Simulation summary

compound  system  functional  remark  transition-state energy referenced to the vapour-phase reactant [eV]
dissociation of adsorbed Si₂H₆ into adsorbed SiH₃SiH₂ and H on O-precovered Mo(110) (10.7 O atoms per nm²)  lateral cell area: 1.12 nm²  RPBE//rev-vdW-DF2  the layer has a lower arrangement that the search missed; the barrier may be too low, as DFT didn't follow the whole path; any barrier to entering the layer is left out  0.68
reaction Rh(C2H4)2(Cp)* → Rh(cyclo[CCHCHCHCH])(C2H4)2* + H* on Rh(111) precovered with 3.8 NH per nm²  lateral cell area: 1.57 nm²  optB88-vdW//rev-vdW-DF2  the same calculation in rev-vdW-DF2 missed its lab check on clean surfaces' barriers; any barrier to entering the layer is left out  -0.32